{"compound": "amorphous InGaZnO4 surface carrying 6.9 × 10¹⁴ OH/cm²", "system": "loss peak (mostly the O-H stretch of OH bonded to two Zn) in the infrared difference spectrum (after less before, reacting groups only, field normal to the surface, 20 cm-1 line width) of the step O-H* + O-ZnEt* → (O)2Zn* + C2H6 (earlier: ZnEt2 binds at O-H and loses Et as C2H6), 1.2 nm² supercell", "method": "r²SCAN+rVV10", "remark": "not checked against measurements; one small patch, and a learned potential made the glass; the product may have lower forms", "IR int. loss (normalized per cell, height-matched single line) [km/mol]": 11}
{"compound": "adsorbate-free Ir(111)", "system": "loss peak (mostly the antisymmetric deformation of CH3 bonded to Si) in the infrared difference spectrum (after less before, reacting groups only, field normal to the surface, 20 cm-1 line width) of the step Cl* + SiMe3* → SiMe3Cl (earlier: SiMe3Cl dissociates at its bond to Cl), 1.0 nm² supercell", "method": "r²SCAN+rVV10", "remark": "not checked against measurements; the product may have lower forms", "IR int. loss (normalized per cell, height-matched single line) [km/mol]": 2.5}
{"compound": "HfO2(-111) (monoclinic, hydroxylated, terminal OH 2.3/nm², bridging OH 2.3/nm²)", "system": "loss peak (mostly the O-H stretch of hydrogen-bonded OH bonded to two Hf) in the infrared difference spectrum (after less before, reacting groups only, field normal to the surface, 20 cm-1 line width) of the step O-H* + O-Hf(OH)3* → (O)2Hf(OH)2* + H2O (earlier: HfCl4 binds at O-H and loses Cl as HCl, then H2O replaces the grafted group's Cl with OH, releasing HCl (three times)), 1.3 nm² supercell", "method": "r²SCAN+rVV10", "remark": "not checked against measurements; the product may have lower forms", "IR int. loss (normalized per cell, height-matched single line) [km/mol]": 31}
{"compound": "amorphous SiO2 surface carrying 4.1 × 10¹⁴ OH/cm²", "system": "loss peak (mostly the O-H stretch of OH bonded to Si) in the infrared difference spectrum (after less before, reacting groups only, field normal to the surface, 20 cm-1 line width) of the step O-H* + SiMe3(NC4H8) → O-SiMe2(NC4H8)* + CH4, 1.5 nm² supercell", "method": "r²SCAN+rVV10", "remark": "not checked against measurements; one small patch, and a learned potential made the glass; the product may have lower forms", "IR int. loss (normalized per cell, height-matched single line) [km/mol]": 110}
{"compound": "(0001)-oriented β-Si3N4 with 6.0 NH2 and 6.0 NH surface species per nm²", "system": "loss peak (mostly the twist of NH2 bonded to two Si) in the infrared difference spectrum (after less before, reacting groups only, field normal to the surface, 20 cm-1 line width) of the step N-MoF5* + NH3 → N-MoF4(NH2)* + HF (earlier: MoF6 binds at N-H and loses F as HF; one surface proton had also moved), 1.5 nm² supercell", "method": "r²SCAN+rVV10", "remark": "not checked against measurements; the product may have lower forms", "IR int. loss (normalized per cell, height-matched single line) [km/mol]": 38}
{"compound": "hydroxylated α-Al2O3(1-102) slab bearing 4.1 terminal and 4.1 bridged OH per square nanometer of surface", "system": "loss peak (mostly the O-H stretch of hydrogen-bonded OH bonded to three Al) in the infrared difference spectrum (after less before, reacting groups only, field normal to the surface, 20 cm-1 line width) of the step O-H* + HfCl4 → O-HfCl3* + HCl, 1.2 nm² supercell", "method": "r²SCAN+rVV10", "remark": "not checked against measurements; the product may have lower forms", "IR int. loss (normalized per cell, height-matched single line) [km/mol]": 570}